DFT results

When a Si vacancy near the interface of SiO2 on 4H-SiC(11-20) (0.7 Å into the 4H-SiC from interface 2, at a site bonded to 3 C + 1 O) is calculated with TASK (remark: one site in one model; a metastable level in HSE06; the defect moves or rebonds away from this site; includes a wider rearrangement of the stack; its rebonding leaves an atom further out short of a bond; a broken-symmetry spin state; the same calculation in HSE06 missed its lab check), the trap energy ET − EV for the +1/0 transition, with EV of 4H-SiC is 2.18 eV and the trap energy ET − EV for the 0/-1 transition, with EV of 4H-SiC is 1.23 eV.